Computed values

Formula, Space group, System, Theory, Result, experiment
titanite-type CaAlTaO5, -, -, r2SCAN, density ρ 5.41 g cm⁻³; cohesive energy per atom 6.80 eV atom⁻¹, -
2H delafossite AgAlO2, -, -, r2SCAN, density ρ 6.29 g cm⁻³; signed distance to the hull of all other phases (positive above) -59 meV/atom; cohesive energy per atom 5.22 eV atom⁻¹, -
CdIn4P4S, "R3m, No. 160", -, r2SCAN, density ρ 4.70 g cm⁻³; signed distance to the hull of all other phases (positive above) 8 meV/atom; cohesive energy per atom 3.17 eV atom⁻¹, -
V3(BO3)2, Pnnm, -, r²SCAN+U, density ρ 4.10 g cm⁻³; signed distance to the hull of all other phases (positive above) 16 meV/atom, -
LaSmZr2O7, "Imma, No. 74", -, r2SCAN, density ρ 6.30 g cm⁻³; signed distance to the hull of all other phases (positive above) 2 meV/atom, "(Sm0.5La0.5)2Zr2O7 (alloy, pyrochlore, Fd-3m): density = 6.3699 g/cm³ (ceramic, theoretical density from XRD cell, X-ray lattice parameter)"
La4Ti3O12, R-3, -, r2SCAN, density ρ 6.32 g cm⁻³; signed distance to the hull of all other phases (positive above) 9 meV/atom; cohesive energy per atom 7.01 eV atom⁻¹, -
InI3, "C2/m, No. 12", -, r2SCAN, density ρ 4.88 g cm⁻³; signed distance to the hull of all other phases (positive above) -104 meV/atom; cohesive energy per atom 2.17 eV atom⁻¹, "InI3 (P21/c): cohesive energy = 2.06 eV per atom (heats of formation); InI3 (monoclinic, P21/c): density = 4.69 g/cm³ (298 K)"
Li2Ca3NiO6, C2/m, -, r2SCAN, density ρ 3.68 g cm⁻³; signed distance to the hull of all other phases (positive above) 202 meV/atom; cohesive energy per atom 4.84 eV atom⁻¹, -
Al5Si3, "Pmma, No. 51", -, r2SCAN, density ρ 2.59 g cm⁻³; signed distance to the hull of all other phases (positive above) 58 meV/atom; cohesive energy per atom 3.94 eV atom⁻¹; density of states at the Fermi energy 0.26 per eV per atom, -
CsKAs, "P4/mbm, No. 127", -, r²SCAN+rVV10, density ρ 3.18 g cm⁻³; signed distance to the hull of all other phases (positive above) 103 meV/atom; cohesive energy per atom 2.02 eV atom⁻¹; density of states at the Fermi energy 0.44 per eV per atom, -
SrThV2O8, P21/c, -, r²SCAN+U, density ρ 5.54 g cm⁻³; signed distance to the hull of all other phases (positive above) 12 meV/atom, -
Zn, Fm-3m, no spin, r2SCAN, density ρ 7.57 g cm⁻³; cohesive energy per atom 1.43 eV atom⁻¹; density of states at the Fermi energy 0.29 per eV per atom, "Zn (P63/mmc): cohesive energy = 131 kJ/mol; Zn (hexagonal close-packed, P63/mmc): density = 7.14 g/cm³"